formula; symmetry; case; functional; remark; result
Y2RhSi2; C2/m; (010) surface, 4.2 Å film; r2SCAN+D3(BJ); -; vacuum work function 3.37 eV
Hf2TaS3Te3; Cm; -; HSE06+D3(BJ); doubtful: it includes the strain energy of another functional's geometry; heat of formation -1.17 eV atom⁻¹
Ta3RhCo8; P2/m; zirconium at the tantalum position (Zr_{Ta}) (next to 10 Co and 2 Rh), 1 out of 6; HSE06; -; ΔE_sub 0.08 eV
ZnIn2SSe3; P1; iodine at the selenium position (I_{Se}) (site 2 of 3), 1 out of 15; mBEEF; doubtful: it includes the strain energy of another functional's geometry; ΔE_sub 1.43 eV